Relaxed structures from a DFT study of Nb at the Σ13 (31-40)[0001] symmetric tilt grain boundary in hcp Ru

They can include metastable forms and reference structures, such as a clean host or a free molecule. Learned potentials proposed many of the starting structures, and made any amorphous part.

A periodic cell (NbRu143), relaxed in r2SCAN with the first 24 atoms held:
144
Lattice="8.5247 0 0 4.2623 9.7498 0 0 0 23.9904" pbc="T T T"
Ru 3.197 2.252 0.565
Ru 7.459 2.252 0.565
Ru 5.328 8.077 0.669
Ru 9.591 8.077 0.669
Ru 7.459 9.561 0.87
Ru 11.722 9.561 0.87
Ru 5.328 5.434 0.982
Ru 9.591 5.434 0.982
Ru 3.197 6.902 1.822
Ru 7.459 6.902 1.822
Ru 5.328 2.799 1.96
Ru 9.591 2.799 1.96
Ru 5.328 7.674 22.031
Ru 9.591 7.674 22.031
Ru 3.197 2.027 22.169
Ru 7.459 2.027 22.169
Ru 1.066 0.559 23.008
Ru 5.328 0.559 23.008
Ru 3.197 4.686 23.12
Ru 7.459 4.686 23.12
Ru 5.328 3.202 23.321
Ru 9.591 3.202 23.321
Ru 3.197 7.127 23.426
Ru 7.459 7.127 23.426
Ru 3.197 4.312 2.216
Ru 7.459 4.312 2.216
Ru 1.066 0.189 2.48
Ru 5.328 0.189 2.48
Ru 3.198 1.631 3.036
Ru 7.46 1.631 3.039
Ru 5.328 7.282 3.233
Ru 9.591 7.282 3.232
Ru 7.46 8.79 3.573
Ru 11.722 8.79 3.573
Ru 5.329 4.679 3.742
Ru 9.591 4.679 3.742
Ru 3.198 6.144 4.315
Ru 7.46 6.146 4.317
Ru 1.068 2.042 4.526
Ru 5.328 2.042 4.526
Ru 3.198 3.547 4.859
Ru 7.46 3.546 4.855
Ru 5.331 9.181 5.074
Ru 9.59 9.181 5.074
Ru 3.197 0.913 5.618
Ru 7.46 0.914 5.615
Ru 5.327 6.545 5.814
Ru 9.592 6.545 5.814
Ru 7.461 8.05 6.173
Ru 11.723 8.052 6.174
Ru 5.33 3.932 6.37
Ru 9.592 3.933 6.369
Ru 3.198 5.415 6.91
Ru 7.46 5.415 6.908
Ru 1.065 1.303 7.128
Ru 5.332 1.303 7.128
Ru 3.198 2.801 7.46
Ru 7.461 2.805 7.461
Ru 5.326 8.457 7.678
Ru 9.595 8.457 7.678
Ru 3.198 0.166 8.241
Ru 7.461 0.164 8.217
Ru 5.326 5.802 8.403
Ru 9.595 5.801 8.403
Ru 7.461 7.308 8.739
Ru 11.723 7.32 8.755
Ru 5.332 3.212 8.951
Ru 9.589 3.212 8.951
Ru 3.199 4.655 9.497
Ru 7.461 4.663 9.503
Ru 1.075 0.529 9.779
Ru 5.322 0.53 9.779
Ru 7.462 2.04 10.035
Ru 3.199 2.055 10.037
Ru 5.361 7.68 10.163
Ru 9.563 7.681 10.164
Ru 7.461 9.174 11.019
Ru 5.337 5.039 11.126
Ru 9.584 5.038 11.127
Nb 11.722 9.164 11.23
Ru 3.197 6.486 11.325
Ru 7.46 6.527 11.34
Ru 5.339 2.608 11.426
Ru 9.584 2.608 11.426
Ru 5.334 7.488 12.555
Ru 9.587 7.487 12.555
Ru 3.198 1.7 12.663
Ru 7.461 1.72 12.697
Ru 1.091 0.212 12.885
Ru 5.306 0.212 12.884
Ru 3.197 4.332 13.008
Ru 7.46 4.363 13
Ru 5.324 2.869 13.822
Ru 9.597 2.869 13.822
Ru 3.199 6.979 13.941
Ru 7.461 6.966 13.967
Ru 5.323 5.459 14.227
Ru 9.597 5.459 14.227
Ru 7.46 9.575 14.498
Ru 11.723 9.581 14.475
Ru 5.324 8.128 15.032
Ru 9.597 8.127 15.032
Ru 3.198 2.47 15.24
Ru 7.46 2.473 15.248
Ru 1.062 0.972 15.58
Ru 5.333 0.972 15.58
Ru 3.197 5.081 15.748
Ru 7.46 5.08 15.745
Ru 5.329 3.606 16.323
Ru 9.591 3.606 16.323
Ru 7.46 7.709 16.527
Ru 11.723 7.708 16.525
Ru 5.328 6.207 16.86
Ru 9.591 6.207 16.86
Ru 3.197 0.569 17.076
Ru 7.459 0.569 17.086
Ru 5.327 8.834 17.62
Ru 9.592 8.834 17.62
Ru 3.198 3.2 17.819
Ru 7.46 3.2 17.822
Ru 1.067 1.694 18.179
Ru 5.327 1.694 18.178
Ru 3.198 5.812 18.372
Ru 7.46 5.81 18.372
Ru 5.329 4.326 18.919
Ru 9.592 4.327 18.919
Ru 7.46 8.438 19.134
Ru 11.723 8.437 19.133
Ru 5.329 6.936 19.462
Ru 9.591 6.937 19.462
Ru 3.197 1.286 19.672
Ru 7.46 1.286 19.672
Ru 5.329 9.566 20.25
Ru 9.591 9.566 20.25
Ru 3.198 3.925 20.418
Ru 7.46 3.926 20.418
Ru 1.066 2.42 20.756
Ru 5.328 2.42 20.756
Ru 3.197 6.517 20.951
Ru 7.46 6.518 20.951
Ru 5.328 5.072 21.513
Ru 9.591 5.072 21.513
Ru 7.46 9.19 21.777
Ru 11.722 9.19 21.776

A periodic cell (NbRu143), relaxed in r2SCAN with the first 24 atoms held:
144
Lattice="8.5247 0 0 4.2623 9.7498 0 0 0 23.9904" pbc="T T T"
Ru 3.197 2.252 0.565
Ru 7.459 2.252 0.565
Ru 5.328 8.077 0.669
Ru 9.591 8.077 0.669
Ru 7.459 9.561 0.87
Ru 11.722 9.561 0.87
Ru 5.328 5.434 0.982
Ru 9.591 5.434 0.982
Ru 3.197 6.902 1.822
Ru 7.459 6.902 1.822
Ru 5.328 2.799 1.96
Ru 9.591 2.799 1.96
Ru 5.328 7.674 22.031
Ru 9.591 7.674 22.031
Ru 3.197 2.027 22.169
Ru 7.459 2.027 22.169
Ru 1.066 0.559 23.008
Ru 5.328 0.559 23.008
Ru 3.197 4.686 23.12
Ru 7.459 4.686 23.12
Ru 5.328 3.202 23.321
Ru 9.591 3.202 23.321
Ru 3.197 7.127 23.426
Ru 7.459 7.127 23.426
Ru 3.198 4.312 2.213
Ru 7.459 4.312 2.213
Ru 1.066 0.191 2.478
Ru 5.328 0.19 2.48
Ru 3.198 1.633 3.037
Ru 7.46 1.634 3.037
Ru 5.329 7.281 3.232
Ru 9.591 7.284 3.236
Ru 7.459 8.791 3.575
Ru 11.723 8.791 3.575
Ru 5.329 4.68 3.743
Ru 9.592 4.682 3.737
Ru 3.199 6.147 4.316
Ru 7.459 6.147 4.316
Ru 1.066 2.047 4.523
Ru 5.329 2.048 4.528
Ru 3.196 3.55 4.858
Ru 7.462 3.55 4.858
Ru 5.33 9.188 5.074
Ru 9.592 9.186 5.072
Ru 3.199 0.918 5.613
Ru 7.458 0.918 5.613
Ru 5.329 6.55 5.812
Ru 9.591 6.549 5.81
Ru 7.46 8.055 6.172
Ru 11.724 8.055 6.172
Ru 5.33 3.94 6.373
Ru 9.592 3.942 6.375
Ru 3.199 5.421 6.913
Ru 7.458 5.421 6.913
Ru 1.067 1.3 7.119
Ru 5.33 1.312 7.126
Ru 3.198 2.812 7.461
Ru 7.461 2.812 7.461
Ru 5.329 8.457 7.669
Ru 9.592 8.452 7.668
Ru 3.205 0.174 8.234
Ru 7.454 0.175 8.234
Ru 5.329 5.827 8.414
Ru 9.593 5.82 8.407
Ru 7.466 7.315 8.756
Ru 11.718 7.316 8.756
Ru 9.592 3.206 8.945
Ru 5.329 3.219 8.956
Ru 3.205 4.674 9.521
Ru 7.455 4.675 9.519
Ru 1.067 0.524 9.723
Ru 5.33 0.559 9.764
Ru 3.2 2.051 10.022
Ru 7.461 2.052 10.022
Ru 5.33 7.712 10.167
Ru 9.592 7.715 10.167
Ru 7.469 9.204 11
Ru 11.714 9.204 11
Ru 5.331 5.086 11.139
Nb 9.593 4.995 11.239
Ru 3.216 6.578 11.341
Ru 7.445 6.577 11.34
Ru 9.592 2.523 11.414
Ru 5.329 2.612 11.43
Ru 5.331 7.498 12.568
Ru 9.593 7.54 12.571
Ru 3.202 1.667 12.672
Ru 7.457 1.668 12.673
Ru 1.067 0.17 12.903
Ru 5.33 0.214 12.871
Ru 3.249 4.313 12.973
Ru 7.409 4.314 12.973
Ru 5.33 2.833 13.827
Ru 9.592 2.88 13.798
Ru 3.192 6.96 13.962
Ru 7.469 6.96 13.963
Ru 5.329 5.453 14.23
Ru 9.591 5.452 14.225
Ru 7.464 9.56 14.492
Ru 11.72 9.56 14.491
Ru 5.329 8.12 15.042
Ru 9.592 8.109 15.059
Ru 3.192 2.469 15.231
Ru 7.466 2.469 15.231
Ru 1.066 0.967 15.571
Ru 5.329 0.962 15.586
Ru 3.198 5.071 15.748
Ru 7.46 5.071 15.748
Ru 5.329 3.597 16.316
Ru 9.592 3.603 16.32
Ru 7.458 7.701 16.537
Ru 11.725 7.701 16.537
Ru 5.329 6.196 16.865
Ru 9.591 6.202 16.875
Ru 3.195 0.564 17.077
Ru 7.461 0.565 17.077
Ru 5.329 8.831 17.622
Ru 9.591 8.829 17.627
Ru 3.197 3.194 17.816
Ru 7.461 3.194 17.816
Ru 1.066 1.69 18.177
Ru 5.329 1.689 18.177
Ru 3.199 5.804 18.374
Ru 7.459 5.804 18.374
Ru 5.33 4.321 18.917
Ru 9.592 4.32 18.919
Ru 7.46 8.435 19.134
Ru 11.724 8.435 19.134
Ru 5.329 6.933 19.462
Ru 9.591 6.929 19.462
Ru 3.197 1.283 19.672
Ru 7.46 1.283 19.672
Ru 5.329 9.564 20.252
Ru 9.591 9.564 20.251
Ru 3.199 3.922 20.418
Ru 7.459 3.922 20.418
Ru 1.066 2.417 20.756
Ru 5.329 2.417 20.757
Ru 3.197 6.515 20.952
Ru 7.459 6.516 20.952
Ru 5.329 5.07 21.512
Ru 9.591 5.069 21.512
Ru 7.46 9.189 21.778
Ru 11.722 9.19 21.778

A periodic cell (NbRu143), relaxed in r2SCAN with the first 24 atoms held:
144
Lattice="8.5247 0 0 4.2623 9.7498 0 0 0 23.9904" pbc="T T T"
Ru 3.197 2.252 0.565
Ru 7.459 2.252 0.565
Ru 5.328 8.077 0.669
Ru 9.591 8.077 0.669
Ru 7.459 9.561 0.87
Ru 11.722 9.561 0.87
Ru 5.328 5.434 0.982
Ru 9.591 5.434 0.982
Ru 3.197 6.902 1.822
Ru 7.459 6.902 1.822
Ru 5.328 2.799 1.96
Ru 9.591 2.799 1.96
Ru 5.328 7.674 22.031
Ru 9.591 7.674 22.031
Ru 3.197 2.027 22.169
Ru 7.459 2.027 22.169
Ru 1.066 0.559 23.008
Ru 5.328 0.559 23.008
Ru 3.197 4.686 23.12
Ru 7.459 4.686 23.12
Ru 5.328 3.202 23.321
Ru 9.591 3.202 23.321
Ru 3.197 7.127 23.426
Ru 7.459 7.127 23.426
Ru 3.197 4.311 2.21
Ru 7.459 4.311 2.212
Ru 1.066 0.19 2.48
Ru 5.328 0.19 2.48
Ru 3.198 1.63 3.035
Ru 7.46 1.633 3.037
Ru 5.329 7.281 3.23
Ru 9.591 7.281 3.23
Ru 7.46 8.79 3.576
Ru 11.722 8.791 3.571
Ru 5.33 4.678 3.742
Ru 9.59 4.678 3.742
Ru 3.197 6.147 4.316
Ru 7.46 6.144 4.319
Ru 1.067 2.042 4.527
Ru 5.327 2.042 4.527
Ru 3.197 3.546 4.862
Ru 7.46 3.545 4.861
Ru 5.329 9.179 5.074
Ru 9.592 9.178 5.074
Ru 3.197 0.909 5.62
Ru 7.46 0.912 5.614
Ru 5.326 6.545 5.818
Ru 9.593 6.546 5.818
Ru 7.461 8.044 6.173
Ru 11.723 8.049 6.178
Ru 5.322 3.939 6.377
Ru 9.598 3.939 6.378
Ru 3.197 5.413 6.889
Ru 7.459 5.412 6.908
Ru 1.067 1.301 7.123
Ru 5.329 1.301 7.124
Ru 7.46 2.807 7.44
Ru 3.198 2.808 7.457
Ru 5.328 8.451 7.675
Ru 9.592 8.451 7.675
Ru 3.198 0.159 8.235
Ru 7.46 0.177 8.242
Ru 5.339 5.811 8.412
Ru 9.582 5.81 8.411
Ru 3.199 7.315 8.764
Ru 7.46 7.324 8.769
Ru 5.37 3.192 8.948
Ru 9.551 3.192 8.948
Ru 7.461 4.671 9.528
Nb 3.198 4.643 9.678
Ru 1.054 0.538 9.77
Ru 5.342 0.538 9.769
Ru 3.198 1.987 10.018
Ru 7.461 2.063 10.054
Ru 5.315 7.696 10.171
Ru 9.607 7.695 10.17
Ru 7.46 9.178 11.009
Ru 11.723 9.211 11.021
Ru 5.391 5.079 11.214
Ru 9.53 5.079 11.213
Ru 7.46 6.579 11.328
Ru 5.282 2.615 11.415
Ru 9.639 2.616 11.415
Ru 3.197 6.587 11.381
Ru 5.345 7.534 12.571
Ru 9.576 7.533 12.571
Ru 3.198 1.68 12.677
Ru 7.46 1.704 12.653
Ru 1.061 0.224 12.861
Ru 5.335 0.224 12.861
Ru 3.197 4.33 12.979
Ru 7.46 4.345 13.038
Ru 5.335 2.862 13.812
Ru 9.585 2.861 13.812
Ru 3.198 6.973 13.973
Ru 7.461 6.972 13.97
Ru 5.328 5.459 14.215
Ru 9.592 5.459 14.215
Ru 7.46 9.573 14.479
Ru 11.722 9.577 14.475
Ru 5.328 8.125 15.051
Ru 9.592 8.126 15.051
Ru 3.198 2.477 15.231
Ru 7.46 2.478 15.228
Ru 1.065 0.973 15.573
Ru 5.329 0.974 15.572
Ru 3.197 5.08 15.747
Ru 7.46 5.084 15.746
Ru 5.327 3.609 16.317
Ru 9.593 3.609 16.317
Ru 7.46 7.707 16.537
Ru 11.722 7.711 16.536
Ru 5.328 6.208 16.866
Ru 9.591 6.209 16.866
Ru 3.197 0.57 17.073
Ru 7.459 0.571 17.074
Ru 5.329 8.836 17.623
Ru 9.591 8.836 17.623
Ru 3.197 3.199 17.816
Ru 7.46 3.2 17.815
Ru 1.066 1.696 18.173
Ru 5.329 1.696 18.173
Ru 3.198 5.809 18.372
Ru 7.46 5.809 18.374
Ru 5.329 4.325 18.918
Ru 9.591 4.325 18.918
Ru 7.46 8.44 19.135
Ru 11.722 8.44 19.134
Ru 5.329 6.937 19.462
Ru 9.591 6.937 19.462
Ru 3.197 1.288 19.669
Ru 7.46 1.288 19.669
Ru 5.329 9.568 20.253
Ru 9.591 9.568 20.253
Ru 3.198 3.925 20.417
Ru 7.46 3.925 20.417
Ru 1.066 2.42 20.756
Ru 5.328 2.42 20.756
Ru 3.197 6.519 20.951
Ru 7.459 6.519 20.952
Ru 5.328 5.071 21.512
Ru 9.591 5.072 21.512
Ru 7.46 9.19 21.78
Ru 11.722 9.19 21.779

A periodic cell (NbRu143), relaxed in r2SCAN with the first 24 atoms held:
144
Lattice="8.5247 0 0 4.2623 9.7498 0 0 0 23.9904" pbc="T T T"
Ru 3.197 2.252 0.565
Ru 7.459 2.252 0.565
Ru 5.328 8.077 0.669
Ru 9.591 8.077 0.669
Ru 7.459 9.561 0.87
Ru 11.722 9.561 0.87
Ru 5.328 5.434 0.982
Ru 9.591 5.434 0.982
Ru 3.197 6.902 1.822
Ru 7.459 6.902 1.822
Ru 5.328 2.799 1.96
Ru 9.591 2.799 1.96
Ru 5.328 7.674 22.031
Ru 9.591 7.674 22.031
Ru 3.197 2.027 22.169
Ru 7.459 2.027 22.169
Ru 1.066 0.559 23.008
Ru 5.328 0.559 23.008
Ru 3.197 4.686 23.12
Ru 7.459 4.686 23.12
Ru 5.328 3.202 23.321
Ru 9.591 3.202 23.321
Ru 3.197 7.127 23.426
Ru 7.459 7.127 23.426
Ru 3.198 4.312 2.216
Ru 7.458 4.312 2.216
Ru 1.066 0.192 2.474
Ru 5.328 0.191 2.479
Ru 3.198 1.635 3.037
Ru 7.46 1.635 3.037
Ru 5.328 7.288 3.231
Ru 9.591 7.289 3.234
Ru 7.459 8.794 3.575
Ru 11.723 8.794 3.575
Ru 5.329 4.685 3.74
Ru 9.591 4.687 3.736
Ru 3.198 6.152 4.315
Ru 7.46 6.152 4.315
Ru 1.067 2.049 4.524
Ru 5.329 2.05 4.527
Ru 3.198 3.554 4.857
Ru 7.459 3.553 4.857
Ru 5.329 9.191 5.078
Ru 9.592 9.189 5.077
Ru 3.198 0.922 5.62
Ru 7.46 0.922 5.62
Ru 5.329 6.553 5.81
Ru 9.591 6.557 5.809
Ru 7.459 8.061 6.174
Ru 11.724 8.061 6.174
Ru 5.33 3.941 6.37
Ru 9.592 3.941 6.369
Ru 3.197 5.43 6.907
Ru 7.461 5.43 6.907
Ru 1.067 1.328 7.116
Ru 5.33 1.328 7.129
Ru 3.194 2.81 7.466
Ru 7.464 2.81 7.466
Ru 5.33 8.46 7.667
Ru 9.592 8.454 7.673
Ru 3.216 0.189 8.239
Ru 7.443 0.189 8.239
Ru 5.33 5.816 8.39
Ru 9.592 5.829 8.403
Ru 3.204 7.331 8.755
Ru 7.455 7.33 8.755
Ru 5.33 3.231 8.941
Ru 9.592 3.247 8.938
Ru 3.2 4.689 9.495
Ru 7.459 4.689 9.495
Ru 5.33 0.562 9.793
Nb 1.067 0.513 9.886
Ru 3.216 2.098 10.058
Ru 7.444 2.099 10.057
Ru 5.33 7.662 10.173
Ru 9.593 7.7 10.164
Ru 5.33 5.041 11.126
Ru 9.592 5.077 11.092
Ru 7.508 9.162 11.066
Ru 11.676 9.162 11.066
Ru 3.2 6.528 11.33
Ru 7.459 6.527 11.33
Ru 5.33 2.622 11.444
Ru 9.592 2.667 11.459
Ru 5.33 7.491 12.563
Ru 9.592 7.493 12.557
Ru 3.192 1.677 12.669
Ru 7.467 1.677 12.669
Ru 1.067 0.176 12.904
Ru 5.33 0.202 12.891
Ru 3.189 4.319 12.988
Ru 7.468 4.319 12.988
Ru 9.592 2.841 13.841
Ru 5.33 2.85 13.828
Ru 3.198 6.952 13.957
Ru 7.462 6.952 13.957
Ru 5.329 5.441 14.218
Ru 9.591 5.439 14.221
Ru 7.46 9.558 14.483
Ru 11.723 9.558 14.483
Ru 5.33 8.108 15.046
Ru 9.592 8.111 15.038
Ru 3.2 2.459 15.242
Ru 7.458 2.459 15.242
Ru 1.066 0.953 15.584
Ru 5.329 0.955 15.58
Ru 3.198 5.064 15.743
Ru 7.46 5.064 15.743
Ru 5.329 3.595 16.326
Ru 9.591 3.596 16.327
Ru 7.461 7.695 16.531
Ru 11.722 7.695 16.531
Ru 5.328 6.192 16.861
Ru 9.591 6.193 16.86
Ru 3.198 0.556 17.08
Ru 7.459 0.556 17.08
Ru 5.329 8.823 17.623
Ru 9.591 8.824 17.622
Ru 3.198 3.191 17.82
Ru 7.46 3.191 17.82
Ru 1.067 1.683 18.178
Ru 5.329 1.684 18.178
Ru 3.198 5.801 18.373
Ru 7.46 5.801 18.373
Ru 5.33 4.318 18.919
Ru 9.592 4.318 18.92
Ru 7.46 8.431 19.133
Ru 11.723 8.431 19.133
Ru 5.329 6.928 19.463
Ru 9.591 6.929 19.462
Ru 3.198 1.279 19.673
Ru 7.46 1.28 19.673
Ru 5.329 9.561 20.25
Ru 9.591 9.561 20.249
Ru 3.198 3.921 20.418
Ru 7.46 3.921 20.418
Ru 1.066 2.415 20.758
Ru 5.328 2.415 20.758
Ru 3.197 6.513 20.952
Ru 7.46 6.513 20.952
Ru 5.328 5.069 21.512
Ru 9.591 5.069 21.513
Ru 7.46 9.189 21.777
Ru 11.722 9.189 21.777

A periodic cell (NbRu143), relaxed in r2SCAN with the first 24 atoms held:
144
Lattice="8.5247 0 0 4.2623 9.7498 0 0 0 23.9904" pbc="T T T"
Ru 3.197 2.252 0.565
Ru 7.459 2.252 0.565
Ru 5.328 8.077 0.669
Ru 9.591 8.077 0.669
Ru 7.459 9.561 0.87
Ru 11.722 9.561 0.87
Ru 5.328 5.434 0.982
Ru 9.591 5.434 0.982
Ru 3.197 6.902 1.822
Ru 7.459 6.902 1.822
Ru 5.328 2.799 1.96
Ru 9.591 2.799 1.96
Ru 5.328 7.674 22.031
Ru 9.591 7.674 22.031
Ru 3.197 2.027 22.169
Ru 7.459 2.027 22.169
Ru 1.066 0.559 23.008
Ru 5.328 0.559 23.008
Ru 3.197 4.686 23.12
Ru 7.459 4.686 23.12
Ru 5.328 3.202 23.321
Ru 9.591 3.202 23.321
Ru 3.197 7.127 23.426
Ru 7.459 7.127 23.426
Ru 3.197 4.313 2.216
Ru 7.46 4.313 2.214
Ru 1.065 0.191 2.477
Ru 5.329 0.191 2.477
Ru 3.198 1.633 3.039
Ru 7.46 1.634 3.039
Ru 5.329 7.286 3.232
Ru 9.59 7.286 3.232
Ru 7.46 8.793 3.568
Ru 11.722 8.791 3.578
Ru 5.329 4.683 3.74
Ru 9.591 4.683 3.74
Ru 3.198 6.15 4.313
Ru 7.46 6.151 4.314
Ru 1.066 2.05 4.528
Ru 5.329 2.051 4.528
Ru 3.198 3.552 4.853
Ru 7.46 3.552 4.855
Ru 5.332 9.192 5.072
Ru 9.589 9.192 5.071
Ru 3.197 0.924 5.622
Ru 7.46 0.922 5.616
Ru 5.326 6.555 5.812
Ru 9.593 6.554 5.812
Ru 7.46 8.059 6.165
Ru 11.723 8.064 6.169
Ru 5.328 3.943 6.367
Ru 9.593 3.943 6.367
Ru 3.197 5.431 6.911
Ru 7.46 5.427 6.907
Ru 1.064 1.305 7.13
Ru 5.332 1.305 7.13
Ru 3.198 2.809 7.46
Ru 7.461 2.818 7.456
Ru 5.326 8.463 7.662
Ru 9.594 8.463 7.662
Ru 3.198 0.177 8.243
Ru 7.46 0.178 8.252
Ru 5.324 5.824 8.419
Ru 9.597 5.824 8.419
Ru 7.461 7.319 8.724
Ru 11.723 7.329 8.759
Ru 5.335 3.228 8.949
Ru 9.586 3.228 8.949
Ru 3.198 4.652 9.469
Ru 7.461 4.679 9.473
Ru 1.063 0.551 9.772
Ru 5.333 0.552 9.771
Ru 3.199 2.051 10.026
Ru 7.461 2.072 10.032
Ru 5.37 7.731 10.162
Ru 9.552 7.731 10.162
Ru 5.376 5.026 11.105
Ru 9.547 5.025 11.104
Ru 7.46 9.208 11.051
Ru 11.722 9.252 11.057
Ru 7.461 6.556 11.314
Ru 5.306 2.604 11.431
Ru 9.616 2.604 11.431
Nb 3.198 6.486 11.361
Ru 5.39 7.517 12.566
Ru 9.534 7.516 12.566
Ru 3.198 1.663 12.679
Ru 7.461 1.703 12.668
Ru 1.056 0.204 12.885
Ru 5.34 0.204 12.885
Ru 3.198 4.278 13.009
Ru 7.461 4.337 13.016
Ru 5.338 2.849 13.824
Ru 9.583 2.848 13.824
Ru 7.461 6.949 13.981
Ru 3.199 6.969 13.964
Ru 5.326 5.448 14.211
Ru 9.594 5.448 14.212
Ru 7.46 9.558 14.487
Ru 11.723 9.573 14.483
Ru 5.323 8.116 15.048
Ru 9.598 8.116 15.048
Ru 3.198 2.455 15.245
Ru 7.46 2.463 15.244
Ru 1.065 0.957 15.581
Ru 5.33 0.957 15.58
Ru 3.198 5.065 15.743
Ru 7.46 5.068 15.751
Ru 5.329 3.599 16.324
Ru 9.591 3.599 16.324
Ru 7.46 7.697 16.537
Ru 11.723 7.705 16.54
Ru 5.325 6.196 16.862
Ru 9.594 6.196 16.862
Ru 3.197 0.56 17.077
Ru 7.459 0.562 17.081
Ru 5.332 8.829 17.627
Ru 9.587 8.829 17.627
Ru 3.198 3.194 17.821
Ru 7.46 3.193 17.821
Ru 1.066 1.688 18.178
Ru 5.329 1.688 18.178
Ru 3.198 5.802 18.375
Ru 7.46 5.803 18.374
Ru 5.329 4.32 18.92
Ru 9.592 4.32 18.92
Ru 7.46 8.431 19.139
Ru 11.723 8.432 19.13
Ru 5.329 6.931 19.463
Ru 9.59 6.931 19.463
Ru 3.197 1.28 19.673
Ru 7.46 1.281 19.673
Ru 5.328 9.561 20.251
Ru 9.592 9.561 20.251
Ru 3.198 3.921 20.418
Ru 7.46 3.922 20.419
Ru 1.066 2.416 20.757
Ru 5.329 2.417 20.757
Ru 3.197 6.515 20.951
Ru 7.459 6.514 20.953
Ru 5.328 5.069 21.512
Ru 9.591 5.07 21.513
Ru 7.46 9.19 21.779
Ru 11.722 9.189 21.782

A periodic cell (NbRu143), relaxed in r2SCAN with the first 24 atoms held:
144
Lattice="8.5247 0 0 4.2623 9.7498 0 0 0 23.9904" pbc="T T T"
Ru 3.197 2.252 0.565
Ru 7.459 2.252 0.565
Ru 5.328 8.077 0.669
Ru 9.591 8.077 0.669
Ru 7.459 9.561 0.87
Ru 11.722 9.561 0.87
Ru 5.328 5.434 0.982
Ru 9.591 5.434 0.982
Ru 3.197 6.902 1.822
Ru 7.459 6.902 1.822
Ru 5.328 2.799 1.96
Ru 9.591 2.799 1.96
Ru 5.328 7.674 22.031
Ru 9.591 7.674 22.031
Ru 3.197 2.027 22.169
Ru 7.459 2.027 22.169
Ru 1.066 0.559 23.008
Ru 5.328 0.559 23.008
Ru 3.197 4.686 23.12
Ru 7.459 4.686 23.12
Ru 5.328 3.202 23.321
Ru 9.591 3.202 23.321
Ru 3.197 7.127 23.426
Ru 7.459 7.127 23.426
Ru 3.196 4.314 2.217
Ru 7.46 4.314 2.217
Ru 1.066 0.191 2.478
Ru 5.329 0.19 2.48
Ru 3.198 1.633 3.037
Ru 7.46 1.633 3.037
Ru 5.328 7.284 3.235
Ru 9.591 7.283 3.235
Ru 7.46 8.792 3.574
Ru 11.722 8.792 3.574
Ru 5.329 4.681 3.743
Ru 9.591 4.68 3.748
Ru 3.199 6.148 4.321
Ru 7.458 6.148 4.321
Ru 1.067 2.048 4.524
Ru 5.329 2.049 4.529
Ru 3.198 3.55 4.852
Ru 7.459 3.55 4.852
Ru 5.329 9.186 5.072
Ru 9.592 9.188 5.075
Ru 3.197 0.922 5.619
Ru 7.46 0.922 5.619
Ru 5.328 6.556 5.821
Ru 9.591 6.553 5.815
Ru 7.461 8.058 6.171
Ru 11.723 8.058 6.171
Ru 5.33 3.947 6.365
Ru 9.592 3.94 6.365
Ru 3.197 5.424 6.92
Ru 7.461 5.424 6.92
Ru 1.067 1.314 7.136
Ru 5.329 1.314 7.131
Ru 3.205 2.82 7.459
Ru 7.455 2.82 7.459
Ru 5.329 8.464 7.667
Ru 9.592 8.458 7.667
Ru 3.206 0.173 8.23
Ru 7.453 0.173 8.23
Ru 5.329 5.817 8.422
Ru 9.592 5.823 8.423
Ru 7.461 7.322 8.754
Ru 11.723 7.322 8.754
Ru 9.592 3.242 8.927
Ru 5.33 3.25 8.953
Ru 3.191 4.671 9.543
Ru 7.468 4.672 9.543
Ru 1.067 0.514 9.745
Ru 5.33 0.524 9.774
Ru 3.232 2.043 10.012
Ru 7.429 2.043 10.011
Ru 5.33 7.715 10.174
Ru 9.593 7.721 10.172
Ru 7.447 9.218 11.001
Ru 11.735 9.217 11.001
Ru 5.33 5.056 11.126
Ru 9.592 5.14 11.148
Ru 3.215 6.568 11.331
Ru 7.444 6.568 11.331
Ru 5.33 2.608 11.424
Nb 9.592 2.645 11.424
Ru 5.33 7.492 12.566
Ru 9.593 7.501 12.566
Ru 3.251 1.676 12.681
Ru 7.409 1.676 12.682
Ru 1.067 0.171 12.888
Ru 5.33 0.153 12.875
Ru 3.185 4.347 12.955
Ru 7.473 4.347 12.954
Ru 5.329 2.881 13.818
Ru 9.592 2.863 13.832
Ru 3.198 6.956 13.966
Ru 7.462 6.956 13.965
Ru 5.329 5.444 14.223
Ru 9.591 5.448 14.218
Ru 7.463 9.558 14.486
Ru 11.72 9.558 14.486
Ru 5.329 8.122 15.041
Ru 9.592 8.116 15.045
Ru 3.205 2.466 15.233
Ru 7.453 2.466 15.232
Ru 1.066 0.958 15.57
Ru 5.329 0.964 15.575
Ru 3.195 5.064 15.746
Ru 7.462 5.064 15.746
Ru 5.329 3.599 16.328
Ru 9.591 3.595 16.33
Ru 7.46 7.7 16.533
Ru 11.723 7.7 16.533
Ru 5.329 6.197 16.859
Ru 9.591 6.196 16.86
Ru 3.197 0.563 17.073
Ru 7.459 0.563 17.073
Ru 5.329 8.828 17.624
Ru 9.591 8.828 17.62
Ru 3.198 3.192 17.823
Ru 7.459 3.192 17.823
Ru 1.066 1.687 18.178
Ru 5.329 1.688 18.174
Ru 3.198 5.804 18.37
Ru 7.46 5.804 18.369
Ru 5.329 4.322 18.918
Ru 9.592 4.319 18.911
Ru 7.461 8.433 19.134
Ru 11.722 8.433 19.134
Ru 5.329 6.931 19.461
Ru 9.591 6.93 19.462
Ru 3.198 1.28 19.672
Ru 7.46 1.28 19.672
Ru 5.329 9.562 20.25
Ru 9.591 9.562 20.25
Ru 3.197 3.922 20.416
Ru 7.462 3.922 20.416
Ru 1.066 2.415 20.756
Ru 5.329 2.416 20.756
Ru 3.196 6.514 20.951
Ru 7.46 6.514 20.951
Ru 5.328 5.069 21.513
Ru 9.591 5.07 21.515
Ru 7.46 9.189 21.777
Ru 11.722 9.19 21.777
